{"formula": "ZnMnTi(PO₄)₃", "sg": "Cc", "xc": "r2SCAN+U", "opposite-spin valence band edge below the VBM [eV]": 1.01, "fully spin-polarised energy range at the bottom of the conduction band [eV]": 0.98}
{"formula": "LiPuO₃", "sg": "Pnma", "xc": "r2SCAN+U", "opposite-spin valence band edge below the VBM [eV]": 1.19, "fully spin-polarised energy range at the bottom of the conduction band [eV]": 1.01}
{"formula": "Cd₂PaVO₆", "sg": "R3", "xc": "r2SCAN meta-GGA", "opposite-spin valence band edge below the VBM [eV]": 2.48, "fully spin-polarised energy range at the bottom of the conduction band [eV]": 0.14}
{"formula": "Ca2Mn2Si4O11(OH)4·2H2O", "sg": "C2", "xc": "r2SCAN+U", "opposite-spin valence band edge below the VBM [eV]": 1.42, "fully spin-polarised energy range at the bottom of the conduction band [eV]": 1.51}
{"formula": "spinel CdCr₂Se₄", "xc": "r2SCAN meta-GGA", "opposite-spin valence band edge below the VBM [eV]": 0.11, "fully spin-polarised energy range at the bottom of the conduction band [eV]": 0.09}
{"formula": "KTl₂NpBr₆", "sg": "P2₁/c", "xc": "r2SCAN+U", "opposite-spin valence band edge below the VBM [eV]": 1.03, "fully spin-polarised energy range at the bottom of the conduction band [eV]": 0.41}
{"formula": "Mn5TiO12", "sg": "C2/m", "xc": "r2SCAN+U+rVV10", "opposite-spin valence band edge below the VBM [eV]": 0.13, "fully spin-polarised energy range at the bottom of the conduction band [eV]": 0.68}
{"formula": "Mn5Si3O12", "sg": "I41/a", "xc": "r2SCAN+U", "opposite-spin valence band edge below the VBM [eV]": 1.61, "fully spin-polarised energy range at the bottom of the conduction band [eV]": 1.83}